Computed values

formula	space group	system	theory	n(589 nm)	birefringence at a wavelength of 589 nm
monoclinic Cs3Rb3Au2(N3)4	C2/m	gap: HSE06, wavelength: 589, thickness: 500	r²SCAN+rVV10 with independent particles and HSE06's gap, at 589 nm	2.37	0.550
LaCu2BS4	I-42m	gap: HSE06, wavelength: 589, thickness: 500	r²SCAN with independent particles and HSE06's gap, at 589 nm	3.07	0.291